Simulation summary

| Formula | Symmetry | Case | Method | Remark | Result |
|---|---|---|---|---|---|
| gas-phase ion-pair formation e⁻ + Hf(MeCp)(NMe2)2 → Hf(NMe2)2⁺ + MeCp⁻ + e⁻ | - | - | PBE0-D3(BJ)//ωB97X-D3(BJ) | not checked against measurements | thermochemical threshold energy at 0 K 8.24 eV |
| an O vacancy in amorphous In-Ga-Zn oxide (In:Ga:Zn = 3:1:1) | - | - | DD-PBE0 | a learned potential made the glass; not checked against measurements | standard deviation over sites of the lowest single-hop barrier (charge +2, the vacancy moves) 0.32 eV |
| an O vacancy near the interface of HfO2/SiO2 on Si0.75Ge0.25(001) strained to Si | - | 0.3 Å into the Si0.75Ge0.25 from interface 1, the upper (001) face of Si0.75Ge0.25 against SiO2, total charge 0, reaction: Si-Si + H2O → Si-OH + H-Si | HSE06 + transition-state theory with a kT/h prefactor | one path at one site in one model; not checked against measurements | log10 of the zero-point-corrected forward rate per second (at 125 °C) -26.7; log10 of the zero-point-corrected forward rate per second (at 400 °C) -10.3; log10 of the zero-point-corrected reverse rate per second (at 125 °C) -7.7; log10 of the zero-point-corrected reverse rate per second (at 400 °C) 1.0 |
| InP (F-43m) with Se on 3.7% of the P sites (7.3×10²⁰ cm⁻³) | - | periodic array of neutral dopants, at the undoped r2SCAN+rVV10 lattice, no spin-orbit coupling | DFT (r2SCAN) | the same calculation in HSE06 missed its lab check; the sampled k-points may miss some valleys | optical effective mass of the electrons 0.282 m_e; unscreened plasma energy 1.89 eV |
| TiN(100)-supported Rh_5 cluster (bare support) | - | lowest-energy structure found, unreacted with the surface | r²SCAN+rVV10 | this method missed its lab check | binding energy per atom against isolated adatoms (positive if bound) 0.77 eV; energy to detach one atom as an isolated adatom 1.56 eV; energy per atom relative to the bulk metal 1.25 eV; binding energy per atom against free atoms (positive if bound) 4.54 eV; energy to split into adsorbed clusters of 3 and 2 atoms 1.76 eV |
| elementary step CH₃C(O)CHC(CH₂)O* + * → CH₂C(O)CHC(CH₂)O* + H* on Ru(0001) | - | - | optB88-vdW//rev-vdW-DF2 | not checked against measurements | reaction energy (each species adsorbed separately) -0.53 eV |
| polar orthorhombic (Pca21) Hf0.5Zr0.5O2 with Dy on 18.8% of the cation sites and compensating vacancies on 4.69% of the O sites | - | stress-free, one quasi-random Hf13Zr13Dy6O61 cell | r²SCAN+rVV10 | not checked against measurements; the polar phase is strongly distorted; a more distorted form of the stress-free polar phase is lower; uncertain, as one strain is very soft | Hill bulk modulus 192 GPa; Hill shear modulus 77 GPa |
| the reaction SiBr4* → SiBr3* + Br* on Si-terminated TiSi(210) (axes b < c < a) | - | - | harmonic transition-state theory on RPBE//rev-vdW-DF2 | the saddle is mainly another motion than the bond's breaking; the reactant is unbound in this method, so this means little | log10 of the forward rate constant in s⁻¹ (200 °C) 9.5; log10 of the forward rate constant in s⁻¹ (300 °C) 10.1; log10 of the forward rate constant in s⁻¹ (400 °C) 10.4 |
| wet-chemical oxidation of the Ge–Ge bond in the germanium model Ge(GeH₃)₂F-GeH₃ with aqueous H₂O₂ as the oxidant | - | multistep oxidation in 1 M etchant with 3 extra explicit solvent waters | LC-ωPBE-D3(BJ)/SMD//B3LYP-D4 | this method missed its lab check; ωB97M-V's barriers for Ge and SiGe are far above those from measured etch rates | Gibbs energy barrier at 25 °C (largest rise from the reactants or any minimum reached first) 155.9 kJ/mol; log10 of the Eyring rate per bond in s⁻¹ (25 °C, 1 mol/L of etchant) -14.5 |
| solid Zn(tmeda)(C4H7)2 (C4H7 has SMILES [CH-]=C(C)C) | - | P21/c phase, molecular solid, 4 formula units in each primitive cell | rev-vdW-DF2 | - | mean Zn-C bond length 1.970 Å; mean Zn-N bond length 2.337 Å; shortest intermolecular C-C contact 3.35 Å; shortest intermolecular H-H contact 2.28 Å; shortest intermolecular C-H contact 2.86 Å; shortest intermolecular Zn-C contact 4.24 Å |
| slab model of the orthorhombic Pca21 HfO₂ (001) surface (free-standing, 6 cation layers) | - | polar axis: c, cell: 1x2 (52 Å²), adsorbates: OH⁻ (positive face) and H⁺ (negative face), pairs per cell: 1 | one-shot HSE06 on r²SCAN+rVV10 orbitals and geometries | this method missed its lab check; sensitive to the arrangement of H; the k-mesh can miss a band edge | ionisation energy (from the bulk band edge, polarization's positive face) 8.93 eV; ionisation energy (from the bulk band edge, polarization's negative face) 8.17 eV |
| Pca2₁ ZrO₂ with 3.12% Al on cation sites and 1.56% F on anion sites | - | cell relaxed to zero stress, single Zr₃₁AlO₆₃F SQS, all units switched together via the tetragonal structure | DFT (r2SCAN) | not checked against measurements | switching barrier 36.4 meV per formula unit; energy of the reversed state relative to the start, with the dopants left in place 10.7 meV per formula unit; spontaneous polarization (half the charge switched along c) 46.9 μC/cm² |
| Ti(CH₃)Br₃* decomposition to TiBr₃* + CH₃* on an Al-terminated γ-TiAl(110) slab | - | - | rev-vdW-DF2 | - | Ti-C distance in the transition state (breaking bond) 3.69 Å; magnitude of the transition state's imaginary frequency (rigid slab) 60 cm-1; net Bader charge on the adsorbate in the transition state -1.70 e; zero-point correction to the forward barrier -0.05 eV |
| the aqueous cleavage of the B-O bond of [B(OH)F2-OSiH3]⁻ (a cluster model of borosilicate glass) by acid hydrolysis with H3O⁺ | - | 3 further explicit waters, etchant at 1 mol/L, an alternative to the lowest path found, direct path with no adduct | PBE0-D3(BJ)/SMD//B3LYP-D4 | this method missed its lab check | Gibbs energy barrier at 25 °C (largest rise from the reactants or any minimum reached first) 70.3 kJ/mol |
| OH-terminated a-SiO₂ (rearranged) after substitution of F for 0.7 OH per nm² | - | reaction OH(surface) + 1/2 F2(g) → F(surface) + 1/2 O2(g) + 1/2 H2(g), A = 1.45 nm² per surface cell | RPBE//r²SCAN+rVV10 | not checked against measurements; one patch of a glass that a learned potential made | mean reaction energy (from zero up to this coverage) -0.74 eV |
| Zr(NMe2)4 adsorbed on bare C54-TiSi2(001) | - | non-dissociative adsorption, θ = 0.64 nm⁻² | r²SCAN+rVV10 | the thin slab distorts; the surface is metastable, as it has a lower form; a bond of the surface opens | deformation energy of the surface 0.93 eV; deformation energy of the adsorbate 2.30 eV; interaction energy of the deformed adsorbate and surface -6.85 eV; nonlocal dispersion term of the adsorption energy -1.04 eV |
| clean Cu(111) surface | - | RuO4 adsorbed on a full inhibitor layer of ethanol (bound by EtOH → C2H5O* + ½ H2; 4.7 per nm²), slab cell with a surface area of 1.48 nm² | optB88-vdW//r²SCAN+rVV10 | not checked against measurements; the inhibitors move aside, over an unknown barrier | molecular adsorption energy (negative if bound) -2.51 eV |
| surface reaction SiIN(C(CH₃)(NCH(CH₃)₂))(CH(CH₃)₂)(ads) → SiN(C(CH₃)(NCH(CH₃)₂))(CH(CH₃)₂)(ads) + I(ads) on NiSi(111) with Ni/Si termination | - | - | harmonic transition-state theory on r²SCAN+rVV10//rev-vdW-DF2 | the same calculation in rev-vdW-DF2 missed its lab check on barriers; the surface itself rearranges; the saddle has no imaginary mode on a rigid slab | log10 of the forward rate constant in s⁻¹ (200 °C) 10.8; log10 of the forward rate constant in s⁻¹ (300 °C) 11.3; log10 of the forward rate constant in s⁻¹ (400 °C) 11.6 |
| a-InGaZnO₄ at a low density of 4.75 g/cm³ | - | O atom (neighbours In at 2.04 Å (which has 4 O), In at 2.13 Å (5 O), In at 2.18 Å (6 O); 3.41 Å from the defect) at an O vacancy (charge +1; the missing O was bonded to 3 In; nearest metals In at 2.1 Å, In at 2.3 Å, In at 2.5 Å, Ga at 3.2 Å and Zn at 3.6 Å) | HSE06 on r²SCAN geometries | a learned potential made the glass; it may ionize in a larger cell; this form is never the stable one in HSE06 | net s spin on the atom (in its PAW sphere) 0.007 electrons; net p spin on the atom (in its PAW sphere) 0.020 electrons |
| Ge-doped GaN (P63mc, 2.08% of Ga sites substituted, 9.2×10²⁰ cm⁻³) | - | periodic dopants in the neutral charge state, lattice vectors of the r2SCAN-relaxed undoped host, spin-orbit effects omitted | HSE06 on r²SCAN geometries | not checked against measurements | Fermi level above the conduction band edge (undoped host with as many electrons in jellium) 1.187 eV |
| interstitially incorporated Mo in amorphous Ni₅₅W₄₅ | - | initially placed in the largest voids and relaxed, averaged over sites | PBEsol on r²SCAN geometries | not checked against measurements; a learned potential made the glass; other atoms move most in some hops | solution energy at the easiest hop's saddle (against bulk Mo) 2.90 eV |
| In₂O₃ with an amorphous structure | - | O atom (bonded to 3 In; 3.04 Å from the defect) at an O vacancy holding one H (charge -1; as H on metal; the missing O was bonded to 3 In; nearest metals In at 1.8 Å, In at 1.9 Å, In at 2.2 Å, In at 3.5 Å and In at 3.5 Å) | DFT (r2SCAN) | not checked against measurements; a learned potential made the glass; it may ionize in a larger cell; metals trap two of the electrons, and in HSE06 such forms are almost never as stable as charge +1; without the cell's charged background, about 0.2 eV higher per unit of positive charge; with the core hole its sign may differ | initial-state O 1s binding-energy shift (relative to its element's mean in the defect-free film) 0.16 eV; initial-state O 1s binding-energy shift (relative to the same atom without the defect) 0.30 eV |
| Y–Sc co-doped polar o-phase HfO₂ (Pca2_1) with Y on 6.25% and Sc on 6.25% of cation sites, compensated by vacancies on 3.12% of O sites | - | 0 GPa, one Hf₂₈Y₂Sc₂O₆₂ quasirandom supercell, spatially uniform +P to −P switching, cross-plane oxygen motion through Pbcm | DFT-LDA | not checked against measurements | switching barrier 163.5 meV per formula unit; energy of the reversed state relative to the start, with the dopants left in place -2.4 meV per formula unit; spontaneous polarization (half the charge switched along c) 69.8 μC/cm² |
| amorphous indium zinc oxide with an atomic In:Zn ratio of 1:5 | - | Zn atom (bonded to 4 O; 3.61 Å from the defect) at an O vacancy holding one H (charge -1; as H on metal; the missing O was bonded to 3 In; nearest metals In at 2.1 Å, In at 2.1 Å, In at 2.3 Å, In at 3.5 Å and Zn at 3.5 Å) | HSE06 on r²SCAN geometries | such values missed their lab check; a learned potential made the glass; it may ionize in a larger cell; metals trap two of the electrons, and in HSE06 such forms are almost never as stable as charge +1 | quadrupole coupling C_Q of ⁶⁷Zn 16.4 MHz |
| the aqueous cleavage of the Si-C bond of SiF3-CH3 (a cluster model of a low-k organosilicate) by water | - | 2 further explicit waters, in pure water, associative path | r²SCAN-D4/SMD//B3LYP-D4 | this method missed its lab check | Gibbs energy of the product complex relative to the separated reactants (25 °C) -71.4 kJ/mol |
| Al₃Ta | I4/mmm, #139 | Alᵢ center, TiAl3 prototype, Pearson symbol tI8 | RPBE | not checked against measurements | effective formation energy (stoichiometric crystal at 300 °C) 3.93 eV |
| the gas-phase ion-pair formation e⁻ + HOCO → C(OH)⁺ + O⁻ + e⁻ | - | parent molecule: hydroxyformyl radical | CCSD(T)//ωB97X-D3(BJ) | not checked against measurements | thermochemical threshold energy at 0 K 13.06 eV |
| rock-salt MgO | - | V(Mg) center, charge -2, atom: Mg with 6 O at 1.98 to 2.12 Å, 4.2 Å from the defect | r²SCAN ΔSCF | such values missed their lab check, which had only other elements; the frozen core may make Mg's shifts 10 to 20% too large | core-level Mg 2p binding-energy shift (relative to the perfect crystal) -0.96 eV; initial-state part of the Mg 2p shift (relative to the perfect crystal) -0.93 eV; final-state (screening) part of the Mg 2p shift (relative to the perfect crystal) -0.03 eV |
| the gas-phase dissociative electron attachment e⁻ + Si(OMe)2(OEt) → Si(OMe)2 + OEt⁻ | - | - | PBE0-D3(BJ)//ωB97X-D3(BJ) | not checked against measurements | thermochemical threshold energy at 0 K 1.28 eV |
| clean W(110) surface | - | reaction C2H5S* → C2H5* + S* at a full inhibitor layer of ethanethiol (bound by EtSH → C2H5S* + ½ H2; 6.1 per nm²), slab cell with a surface area of 1.48 nm² | r²SCAN+rVV10 | this method missed its lab check on layers' densities and losses; other bonds change too | activation barrier 0.48 eV |
| conversion of adsorbed MoBr₂ and adsorbed hydrogen into adsorbed MoBr and adsorbed HBr on Mo(111) | - | - | RPBE//rev-vdW-DF2 | probably too high; no saddle, and the path may rise further | energy of the proposed path's top above the separately adsorbed reactants 2.47 eV |
| the aqueous reaction HF + [Si(OH)3(SiH2BH3)]⁻ → SiF(OH)3 + [SiH3(BH3)]⁻ | - | undissociated molecules at 1 mol/L in pure water, no explicit solvent | LC-ωPBE-D3(BJ)/SMD//B3LYP-D4 | ωB97M-V favors borates' fluorination far too much, to judge by measurements; the continuum hydrates HF too weakly; continuum solvation is poor at so high a charge | Gibbs energy of reaction at 25 °C -146.6 kJ/mol |